RhCo in No. 123
functional: PET-OMat-S (machine-learned potential)
arithmetic mean of the Voigt and Reuss shear moduli: 118.7 GPa
E_VRH: 225.0 GPa
stiffness matrix element C11: 246.0 GPa
stiffness matrix element C12: -87.35 GPa
stiffness matrix element C13: 30.33 GPa
stiffness matrix element C33: 179.3 GPa

Co7Pt in No. 225
functional: MEAM (force field)
arithmetic mean of the Voigt and Reuss shear moduli: 86.17 GPa
E_VRH: 228.0 GPa
stiffness matrix element C11: 305.7 GPa
stiffness matrix element C12: 168.5 GPa
stiffness matrix element C44: 100.4 GPa
maximum zone-centre vibrational frequency of the computational cell: 252.8 1/cm

Al2Se2S in No. 1
functional: PET-MAD-S 1.6 (machine-learned potential)
arithmetic mean of the Voigt and Reuss shear moduli: 22.46 GPa
E_VRH: 55.18 GPa
maximum zone-centre vibrational frequency of the computational cell: 492.9 1/cm
ΔE_mix vs. Imm2 Al2S3 and Imm2 Al2Se3: 4.187 meV/atom
Poisson's ratio from the Hill-averaged bulk and shear moduli: 0.229
polycrystalline longitudinal elastic wave velocity v_l: 4.366 km s⁻¹

CaHgO2 in C2/m
functional: revPBE0
arithmetic mean of the Voigt and Reuss shear moduli: 20.91 GPa
E_VRH: 56.84 GPa
Poisson's ratio from the Hill-averaged bulk and shear moduli: 0.359
polycrystalline longitudinal elastic wave velocity v_l: 3.880 km s⁻¹
transverse elastic wave velocity in the polycrystal: 1.819 km s⁻¹
elastic Debye temperature θ_D: 233.0 K

SrZn2Al5 in No. 71
functional: MACE-MPA-0 (machine-learned potential)
arithmetic mean of the Voigt and Reuss shear moduli: 33.94 GPa
E_VRH: 85.78 GPa
Poisson's ratio from the Hill-averaged bulk and shear moduli: 0.264
polycrystalline longitudinal elastic wave velocity v_l: 5.267 km s⁻¹
transverse elastic wave velocity in the polycrystal: 2.984 km s⁻¹
elastic Debye temperature θ_D: 368.7 K

LiZn2GaSe4 in I-42m
functional: r²SCAN
arithmetic mean of the Voigt and Reuss shear moduli: 25.10 GPa
E_VRH: 64.96 GPa
stiffness matrix element C11: 73.11 GPa
stiffness matrix element C12: 39.40 GPa
stiffness matrix element C13: 43.50 GPa
stiffness matrix element C33: 74.81 GPa

Ni3Co2Pt in Pm
functional: EAM (force field)
arithmetic mean of the Voigt and Reuss shear moduli: 66.04 GPa
E_VRH: 177.4 GPa
maximum zone-centre vibrational frequency of the computational cell: 302.7 1/cm
ΔE_mix vs. P2/m NiPt and P2/m NiCo: -30.04 meV/atom
Poisson's ratio from the Hill-averaged bulk and shear moduli: 0.343
polycrystalline longitudinal elastic wave velocity v_l: 4.822 km s⁻¹

Rb2Li2Zn2Te3S in No. 5
functional: MACE-MPA-0 (machine-learned potential)
arithmetic mean of the Voigt and Reuss shear moduli: 9.87 GPa
E_VRH: 25.32 GPa
maximum zone-centre vibrational frequency of the computational cell: 364.9 1/cm
ΔE_mix vs. I-4m2 RbLiZnTe2 and I-4m2 RbLiZnS2: 14.94 meV/atom
Poisson's ratio from the Hill-averaged bulk and shear moduli: 0.283
polycrystalline longitudinal elastic wave velocity v_l: 2.811 km s⁻¹

TaSe2H in No. 8
functional: PET-MAD-S 1.6+D3(BJ) (machine-learned potential)
arithmetic mean of the Voigt and Reuss shear moduli: 30.90 GPa
E_VRH: 77.87 GPa
Poisson's ratio from the Hill-averaged bulk and shear moduli: 0.260

MgCd2Zn3S6 in No. 157
functional: MACE-MPA-0 (machine-learned potential)
arithmetic mean of the Voigt and Reuss shear moduli: 22.69 GPa
E_VRH: 60.36 GPa
maximum zone-centre vibrational frequency of the computational cell: 341.4 1/cm
ΔE_mix vs. P3m1 MgZnS2 and P3m1 CdZnS2: -0.804 meV/atom
Poisson's ratio from the Hill-averaged bulk and shear moduli: 0.330
polycrystalline longitudinal elastic wave velocity v_l: 4.791 km s⁻¹

CoPd4Ni4 in I4/mmm
functional: EAM (force field)
arithmetic mean of the Voigt and Reuss shear moduli: 50.29 GPa
E_VRH: 136.5 GPa
stiffness matrix element C11: 236.8 GPa
stiffness matrix element C12: 96.27 GPa
stiffness matrix element C13: 144.3 GPa
stiffness matrix element C33: 193.7 GPa

GaB4As2P2Sb in No. 1
functional: PET-OMAD-S (machine-learned potential)
arithmetic mean of the Voigt and Reuss shear moduli: 87.82 GPa
E_VRH: 212.3 GPa
maximum zone-centre vibrational frequency of the computational cell: 720.5 1/cm
ΔE_mix vs. I-4 GaB4P4Sb and I-4 GaB4As4Sb: 1.732 meV/atom
Poisson's ratio from the Hill-averaged bulk and shear moduli: 0.209
Vickers hardness predicted by an empirical model: 13.26 GPa

AgBGeO4 in No. 82
functional: PBEsol
arithmetic mean of the Voigt and Reuss shear moduli: 38.64 GPa
E_VRH: 105.0 GPa
stiffness matrix element C11: 190.8 GPa
stiffness matrix element C12: 83.96 GPa
stiffness matrix element C13: 103.7 GPa

ScInCrF6 in C2
functional: PBEsol
arithmetic mean of the Voigt and Reuss shear moduli: 9.11 GPa
E_VRH: 24.04 GPa
maximum local spin moment: 3.200 μB
Poisson's ratio from the Hill-averaged bulk and shear moduli: 0.319
polycrystalline longitudinal elastic wave velocity v_l: 3.163 km s⁻¹
transverse elastic wave velocity in the polycrystal: 1.630 km s⁻¹

HfZrAuAg in P4mm
functional: PET-OMAD-S (machine-learned potential)
arithmetic mean of the Voigt and Reuss shear moduli: 56.57 GPa
E_VRH: 147.9 GPa
stiffness matrix element C11: 169.7 GPa
stiffness matrix element C12: 121.4 GPa
stiffness matrix element C13: 97.56 GPa
stiffness matrix element C33: 181.7 GPa

Mg2Cd2HgTe5 in No. 44
functional: PET-MAD-S 1.6 (machine-learned potential)
arithmetic mean of the Voigt and Reuss shear moduli: 11.48 GPa
E_VRH: 31.24 GPa
Poisson's ratio from the Hill-averaged bulk and shear moduli: 0.360
polycrystalline longitudinal elastic wave velocity v_l: 3.141 km s⁻¹
transverse elastic wave velocity in the polycrystal: 1.467 km s⁻¹
elastic Debye temperature θ_D: 150.9 K